Simulation summary

Calculations on CH2CCHC(CH2)O(a) → CH2CCHCCH2(a) + O(a) on the Mo(111) facet with harmonic transition-state theory on RPBE//rev-vdW-DF2 yield a log10 of the forward rate constant in s⁻¹ at 200 °C of 5.5, a log10 of the forward rate constant in s⁻¹ at 300 °C of 6.9, a log10 of the forward rate constant in s⁻¹ at 400 °C of 7.9 and a log10 of the backward rate constant in site⁻¹ s⁻¹ at 300 °C and unit coverages of 1.9.
With harmonic transition-state theory on RPBE//rev-vdW-DF2, we obtain for SiHN(CH3)2* → N(CH3)2* + SiH* on Si-terminated RhSi(011) (MnP type, lattice parameters b < a < c) a log10 of the forward rate constant in s⁻¹ at 200 °C of 10.1, a log10 of the forward rate constant in s⁻¹ at 300 °C of 10.7, a log10 of the forward rate constant in s⁻¹ at 400 °C of 11.2 and a log10 of the backward rate constant in site⁻¹ s⁻¹ at 300 °C and unit coverages of 10.5.
With harmonic transition-state theory on RPBE//rev-vdW-DF2, we obtain for the reaction AlBr2I(a) → AlBrI(a) + Br(a) on Al-terminated γ-TiAl(110) a log10 of the forward rate constant in s⁻¹ at 200 °C of 11.7, a log10 of the forward rate constant in s⁻¹ at 300 °C of 11.8, a log10 of the forward rate constant in s⁻¹ at 400 °C of 11.9, a log10 of the backward rate constant in site⁻¹ s⁻¹ at 300 °C and unit coverages of 11.1 and a log10 of the reaction probability per incident gas molecule at 300 °C of 0.0.
With harmonic transition-state theory on optB88-vdW//rev-vdW-DF2, we obtain for the reaction CH3NC(CH3)NCH2* → CH3NC(CH3)NCH* + H* on Co/Si-terminated CoSi(100) (remark: the same calculation in rev-vdW-DF2 missed its lab check on barriers) a log10 of the forward rate constant in s⁻¹ at 200 °C of 4.3, a log10 of the forward rate constant in s⁻¹ at 300 °C of 5.9, a log10 of the forward rate constant in s⁻¹ at 400 °C of 7.0, a log10 of the backward rate constant in site⁻¹ s⁻¹ at 300 °C and unit coverages of 9.2 and a log10 of the reaction probability per incident gas molecule at 300 °C of 0.0.
Calculations on Co(TMEDA)Cl2* conversion to Co(TMEDA)Cl* by reaction with AlH3* (by-product AlH3Cl*) on the Al/Co-terminated CoAl(110) slab (tmeda: tetramethylethylenediamine) with harmonic transition-state theory on r2SCAN+rVV10//rev-vdW-DF2 (remark: the same calculation in rev-vdW-DF2 missed its lab check on barriers; the energy of spin polarization is rev-vdW-DF2's; may be too high, as its change with spin is borrowed; only an estimate, as no saddle converged; the slab's lower magnetic state isn't used; further bonds break past the saddle) yield a log₁₀(k1/s⁻¹), forward step, per site with θ = 1 for each adsorbed reactant, T = 200 °C of 11.1, a log₁₀(k1/s⁻¹), forward step, per site with θ = 1 for each adsorbed reactant, T = 300 °C of 11.3, a log₁₀(k1/s⁻¹), forward step, per site with θ = 1 for each adsorbed reactant, T = 400 °C of 11.5 and a log10 of the backward rate constant in site⁻¹ s⁻¹ at 300 °C and unit coverages of 4.9.
With harmonic transition-state theory on r2SCAN+rVV10//rev-vdW-DF2, we obtain for CH4(a) → CH3(a) + H(a) on the Ru(10-15) facet (remark: the same calculation in rev-vdW-DF2 missed its lab check on barriers) a log10 of the forward rate constant in s⁻¹ at 200 °C of 7.6, a log10 of the forward rate constant in s⁻¹ at 300 °C of 8.4, a log10 of the forward rate constant in s⁻¹ at 400 °C of 8.9, a log10 of the backward rate constant in site⁻¹ s⁻¹ at 300 °C and unit coverages of 3.5 and a log10 of the reaction probability per incident gas molecule at 300 °C of -1.7.
With harmonic transition-state theory on RPBE//rev-vdW-DF2, we obtain for the formation of SiOC(CF3)(CHC(CF3)(O))* and CH3* from Si(CH3)(OC(CF3)(CHC(CF3)(O)))* on the (111) surface of iridium a log10 of the forward rate constant in s⁻¹ at 200 °C of 0.9, a log10 of the forward rate constant in s⁻¹ at 300 °C of 3.1, a log10 of the forward rate constant in s⁻¹ at 400 °C of 4.6 and a log10 of the backward rate constant in site⁻¹ s⁻¹ at 300 °C and unit coverages of 8.5.
With harmonic transition-state theory on rev-vdW-DF2, we obtain for the reaction Ti(N(CH3)2)3(Cp)* + H* → Ti(N(CH3)2)3* + CpH* on Al-terminated Al3Ti(110) (remark: this method missed its lab check on barriers; only an estimate, as no saddle converged) a log₁₀(k1/s⁻¹), forward step, per site with θ = 1 for each adsorbed reactant, T = 200 °C of -6.0, a log₁₀(k1/s⁻¹), forward step, per site with θ = 1 for each adsorbed reactant, T = 300 °C of -2.7, a log₁₀(k1/s⁻¹), forward step, per site with θ = 1 for each adsorbed reactant, T = 400 °C of -0.4 and a log10 of the backward rate constant in site⁻¹ s⁻¹ at 300 °C and unit coverages of -8.9.
With harmonic transition-state theory on r2SCAN+rVV10//rev-vdW-DF2, we obtain for the reaction O2* → 2 O* on Al-terminated RuAl(100) precovered with 16.7 O per nm² (surface cell area 1.07 nm²) (remark: the same calculation in rev-vdW-DF2 missed its lab check on clean surfaces' barriers; the surface itself rearranges; the layer rearranges into a lower form than its reference; it may split as it lands; the layer has a lower arrangement that the search missed; the barrier may be too high, as the path starts above the reactants' lowest state; counts from the reactant's rearranged layer; the top may be too high, as its layer is in a higher form than the reactant's; no saddle was found on the path) a log10 of the forward rate constant in s⁻¹ at 200 °C of 9.3, a log10 of the forward rate constant in s⁻¹ at 300 °C of 10.1 and a log10 of the forward rate constant in s⁻¹ at 400 °C of 10.6.
With harmonic transition-state theory on optB88-vdW//rev-vdW-DF2, we obtain for the CH2C* ⟶ CHC* + H* dissociation on the mixed Ru/Si-terminated (110) facet of RuSi (CsCl type) (remark: the same calculation in rev-vdW-DF2 missed its lab check on barriers) a log10 of the forward rate constant in s⁻¹ at 200 °C of -1.6, a log10 of the forward rate constant in s⁻¹ at 300 °C of 1.1, a log10 of the forward rate constant in s⁻¹ at 400 °C of 2.9 and a log10 of the backward rate constant in site⁻¹ s⁻¹ at 300 °C and unit coverages of 7.1.
With harmonic transition-state theory on rev-vdW-DF2, we obtain for CH3CHCH3(a) → CH3CCH3(a) + H(a) on the W(110) facet (remark: this method missed its lab check on barriers) a log10 of the forward rate constant in s⁻¹ at 200 °C of 10.0, a log10 of the forward rate constant in s⁻¹ at 300 °C of 10.5, a log10 of the forward rate constant in s⁻¹ at 400 °C of 10.9 and a log10 of the backward rate constant in site⁻¹ s⁻¹ at 300 °C and unit coverages of 5.5.
With harmonic transition-state theory on r2SCAN+rVV10//rev-vdW-DF2, we obtain for the reaction CF4* → CF3* + F* on Cu(111) (remark: the same calculation in rev-vdW-DF2 missed its lab check on barriers) a log10 of the forward rate constant in s⁻¹ at 200 °C of -4.5, a log10 of the forward rate constant in s⁻¹ at 300 °C of -1.3, a log10 of the forward rate constant in s⁻¹ at 400 °C of 1.0, a log10 of the backward rate constant in site⁻¹ s⁻¹ at 300 °C and unit coverages of -2.0 and a log10 of the reaction probability per incident gas molecule at 300 °C of -14.3.
Calculations on the reaction HCl* → Cl* + H* on Al-terminated θ-CuAl2(001) precovered with 9.6 Cl per nm² (surface cell area 1.46 nm²) with harmonic transition-state theory on optB88-vdW//rev-vdW-DF2 (remark: the same calculation in rev-vdW-DF2 missed its lab check on clean surfaces' barriers; the surface itself rearranges; the layer has a lower arrangement that the search missed; may include a further rebuilding of the surface) yield a log10 of the forward rate constant in s⁻¹ at 200 °C of 6.3, a log10 of the forward rate constant in s⁻¹ at 300 °C of 7.3 and a log10 of the forward rate constant in s⁻¹ at 400 °C of 8.0.
Calculations on the reaction H2O* → OH* + H* on Si-terminated CoSi2(111) with harmonic transition-state theory on r2SCAN+rVV10//rev-vdW-DF2 (remark: the same calculation in rev-vdW-DF2 missed its lab check on barriers) yield a log10 of the forward rate constant in s⁻¹ at 200 °C of 10.0, a log10 of the forward rate constant in s⁻¹ at 300 °C of 10.4, a log10 of the forward rate constant in s⁻¹ at 400 °C of 10.6, a log10 of the backward rate constant in site⁻¹ s⁻¹ at 300 °C and unit coverages of 2.1 and a log10 of the reaction probability per incident gas molecule at 300 °C of -1.1.
Calculations on the reaction Si3H8* → SiH3SiHSiH3* + H* on Si-terminated TiSi(210) (axes b < c < a) with harmonic transition-state theory on rev-vdW-DF2 (remark: this method missed its lab check on barriers; an adsorbate has partly split; it probably has a faster way to split) yield a log10 of the forward rate constant in s⁻¹ at 200 °C of 8.9, a log10 of the forward rate constant in s⁻¹ at 300 °C of 9.6 and a log10 of the forward rate constant in s⁻¹ at 400 °C of 10.2.
Calculations on Al(C2H5)3I(a) → Al(C2H5)2I(a) + C2H5(a) at the Al-terminated Al3Ta(110) surface with harmonic transition-state theory on rev-vdW-DF2 (remark: this method missed its lab check on barriers; the saddle is mainly another motion than the bond's breaking) yield a log10 of the forward rate constant in s⁻¹ at 200 °C of 8.4, a log10 of the forward rate constant in s⁻¹ at 300 °C of 9.2, a log10 of the forward rate constant in s⁻¹ at 400 °C of 9.7 and a log10 of the backward rate constant in site⁻¹ s⁻¹ at 300 °C and unit coverages of 4.0.
Calculations on the elementary step SiH2Cl* → SiHCl* + H* on the Si-terminated (011) surface of IrSi (axes b < a < c) with harmonic transition-state theory on optB88-vdW//rev-vdW-DF2 (remark: the same calculation in rev-vdW-DF2 missed its lab check on barriers) yield a log10 of the forward rate constant in s⁻¹ at 200 °C of 11.1, a log10 of the forward rate constant in s⁻¹ at 300 °C of 11.5, a log10 of the forward rate constant in s⁻¹ at 400 °C of 11.8 and a log10 of the backward rate constant in site⁻¹ s⁻¹ at 300 °C and unit coverages of 9.2.
Calculations on the elementary step CH3N(CH3)CH2CN(CH3)CH3* → CH3N(CH3)CH2C* + N(CH3)2* on NiAl(110) with mixed Al/Ni termination with harmonic transition-state theory on rev-vdW-DF2 (remark: this method missed its lab check on barriers) yield a log10 of the forward rate constant in s⁻¹ at 200 °C of 7.7, a log10 of the forward rate constant in s⁻¹ at 300 °C of 8.7, a log10 of the forward rate constant in s⁻¹ at 400 °C of 9.5 and a log10 of the backward rate constant in site⁻¹ s⁻¹ at 300 °C and unit coverages of 5.4.
With harmonic transition-state theory on RPBE//rev-vdW-DF2, we obtain for Al(CH3CH(CH2)CH3)3 + ScI3 → Al(CH3CH(CH2)CH3)3I + ScI2 (all species adsorbed, Al3Sc(111), Al/Sc termination) (remark: no saddle, and the path may rise further) a log₁₀(k1/s⁻¹), forward step, per site with θ = 1 for each adsorbed reactant, T = 200 °C of 2.9, a log₁₀(k1/s⁻¹), forward step, per site with θ = 1 for each adsorbed reactant, T = 300 °C of 4.5 and a log₁₀(k1/s⁻¹), forward step, per site with θ = 1 for each adsorbed reactant, T = 400 °C of 5.6.
Calculations on dissociation of adsorbed C2H4 into CH2CH* and H* on Si-terminated NbSi2(10-12) with harmonic transition-state theory on RPBE//rev-vdW-DF2 yield a log10 of the forward rate constant in s⁻¹ at 200 °C of 4.9, a log10 of the forward rate constant in s⁻¹ at 300 °C of 6.3, a log10 of the forward rate constant in s⁻¹ at 400 °C of 7.4, a log10 of the backward rate constant in site⁻¹ s⁻¹ at 300 °C and unit coverages of 4.4 and a log10 of the reaction probability per incident gas molecule at 300 °C of -7.0.
With harmonic transition-state theory on optB88-vdW//rev-vdW-DF2, we obtain for Mo(NH3)Br3* dissociation to Mo(NH2)Br3* and H* on the Mo/N termination of β-Mo2N(001) (remark: the same calculation in rev-vdW-DF2 missed its lab check on barriers; the barrier may be far too high, as the path may not begin at the reactant's lowest pose) a log10 of the forward rate constant in s⁻¹ at 200 °C of 5.8, a log10 of the forward rate constant in s⁻¹ at 300 °C of 6.9, a log10 of the forward rate constant in s⁻¹ at 400 °C of 7.8 and a log10 of the backward rate constant in site⁻¹ s⁻¹ at 300 °C and unit coverages of -2.1.
Calculations on the reaction CH3C(C)CH2* → CH3C(C)CH* + H* on Rh(111) with harmonic transition-state theory on rev-vdW-DF2 (remark: this method missed its lab check on barriers) yield a log10 of the forward rate constant in s⁻¹ at 200 °C of 8.8, a log10 of the forward rate constant in s⁻¹ at 300 °C of 9.6, a log10 of the forward rate constant in s⁻¹ at 400 °C of 10.2 and a log10 of the backward rate constant in site⁻¹ s⁻¹ at 300 °C and unit coverages of 8.2.
Calculations on dissociation of adsorbed SiH2F2 into SiHF2* and H* on Si-terminated TaSi2(10-12) with harmonic transition-state theory on r2SCAN+rVV10//rev-vdW-DF2 (remark: the same calculation in rev-vdW-DF2 missed its lab check on barriers) yield a log10 of the forward rate constant in s⁻¹ at 200 °C of 12.5, a log10 of the forward rate constant in s⁻¹ at 300 °C of 12.7, a log10 of the forward rate constant in s⁻¹ at 400 °C of 12.8, a log10 of the backward rate constant in site⁻¹ s⁻¹ at 300 °C and unit coverages of 10.2 and a log10 of the reaction probability per incident gas molecule at 300 °C of 0.0.
Calculations on the reaction Ti(CH3CH(CH3)O)4* → Ti(CH3CH(CH3)O)3(CH3C(CH3)O)* + H* on Si-terminated C54-TiSi2(111) with harmonic transition-state theory on RPBE//rev-vdW-DF2 (remark: DFT didn't follow the whole path; the reactant is unbound in this method, so this means little) yield a log10 of the forward rate constant in s⁻¹ at 200 °C of -0.6, a log10 of the forward rate constant in s⁻¹ at 300 °C of 1.7 and a log10 of the forward rate constant in s⁻¹ at 400 °C of 3.4.
With harmonic transition-state theory on r2SCAN+rVV10//rev-vdW-DF2, we obtain for the reaction Al(acac)* → Al* + acac* on Co(0001) (acac: acetylacetonate) (remark: the same calculation in rev-vdW-DF2 missed its lab check on barriers; the barrier may be far too high, as the path may not begin at the reactant's lowest pose) a log10 of the forward rate constant in s⁻¹ at 200 °C of -8.3, a log10 of the forward rate constant in s⁻¹ at 300 °C of -4.9, a log10 of the forward rate constant in s⁻¹ at 400 °C of -2.6 and a log10 of the backward rate constant in site⁻¹ s⁻¹ at 300 °C and unit coverages of 8.6.
With harmonic transition-state theory on optB88-vdW//rev-vdW-DF2, we obtain for Hf(N(CH3)2)2* dissociation to Hf(N(CH3)2)* + N(CH3)2* on the mixed Hf/N termination of HfN(100) (remark: the same calculation in rev-vdW-DF2 missed its lab check on barriers; the program warned about an electronic state) a log10 of the forward rate constant in s⁻¹ at 200 °C of -2.7, a log10 of the forward rate constant in s⁻¹ at 300 °C of 0.0, a log10 of the forward rate constant in s⁻¹ at 400 °C of 1.9 and a log10 of the backward rate constant in site⁻¹ s⁻¹ at 300 °C and unit coverages of 9.0.
With harmonic transition-state theory on optB88-vdW//rev-vdW-DF2, we obtain for the rearrangement of adsorbed Ta(NH3)Br2 to adsorbed Ta(HBr)(NH2)Br on the N-terminated (10-11) surface of ε-TaN (remark: the same calculation in rev-vdW-DF2 missed its lab check on barriers; a lower path, on which other bonds change too, may exist; the barrier may be too low, as DFT didn't follow the whole path) a log10 of the forward rate constant in s⁻¹ at 200 °C of -8.2, a log10 of the forward rate constant in s⁻¹ at 300 °C of -4.6, a log10 of the forward rate constant in s⁻¹ at 400 °C of -2.1 and a log10 kr (s⁻¹) for the reverse reaction at 300 °C of 6.1.
With harmonic transition-state theory on r2SCAN+rVV10//rev-vdW-DF2, we obtain for C2 dissociation (C2* → 2 C*) on the Si termination of Mo3Si(110) (remark: the same calculation in rev-vdW-DF2 missed its lab check on barriers) a log10 of the forward rate constant in s⁻¹ at 200 °C of -6.5, a log10 of the forward rate constant in s⁻¹ at 300 °C of -3.1, a log10 of the forward rate constant in s⁻¹ at 400 °C of -0.7 and a log10 of the backward rate constant in site⁻¹ s⁻¹ at 300 °C and unit coverages of 10.2.
Calculations on the reaction Ti(N(CH3)2)(NH3)* → Ti(NH3)* + N(CH3)2* on N/Ti-terminated TiN(100) with harmonic transition-state theory on RPBE//rev-vdW-DF2 (remark: only an estimate, as no saddle converged) yield a log10 of the forward rate constant in s⁻¹ at 200 °C of 1.4, a log10 of the forward rate constant in s⁻¹ at 300 °C of 3.2, a log10 of the forward rate constant in s⁻¹ at 400 °C of 4.5 and a log10 of the backward rate constant in site⁻¹ s⁻¹ at 300 °C and unit coverages of 12.0.
With harmonic transition-state theory on rev-vdW-DF2, we obtain for C2H5(ads) → CH3(ads) + CH2(ads) on NiSi(010) (Ni–Si termination, axis order b < a < c) (remark: this method missed its lab check on barriers) a log10 of the forward rate constant in s⁻¹ at 200 °C of -9.5, a log10 of the forward rate constant in s⁻¹ at 300 °C of -5.6, a log10 of the forward rate constant in s⁻¹ at 400 °C of -2.9 and a log10 of the backward rate constant in site⁻¹ s⁻¹ at 300 °C and unit coverages of -9.3.
Calculations on CHCHC(CHC)CHCH(a) → CHCHC(CHC)CHC(a) + H(a) on the Ni(111) facet with harmonic transition-state theory on r2SCAN+rVV10//rev-vdW-DF2 (remark: the same calculation in rev-vdW-DF2 missed its lab check on barriers) yield a log10 of the forward rate constant in s⁻¹ at 200 °C of 7.7, a log10 of the forward rate constant in s⁻¹ at 300 °C of 8.7, a log10 of the forward rate constant in s⁻¹ at 400 °C of 9.4 and a log10 of the backward rate constant in site⁻¹ s⁻¹ at 300 °C and unit coverages of 8.5.